At the PET-OMat-S (machine-learned potential) level, the (001) facet of Ti-In compound Ti5In6 (space group Immm) (19.8 Å film) shows a surface energy γ of 1.16 J m-2.

At the r2SCAN meta-GGA level, the silver indium hafnium sulfide AgInHfS4 (space group Imma) shows a length of lattice vector a of 7.496 angstrom, a unit cell dimension b of 7.608 angstrom and a cell length c of 11.04 angstrom.